Computed values

Task: estimate the the study of doping limits (r²SCAN, against HSE06's band edges) result for Lu2MgSe4 (Fd-3m).
Answer: n-type dopability limit below the conduction-band minimum (CBM) -0.73 eV and p-type Fermi level limit above E_v 0.02 eV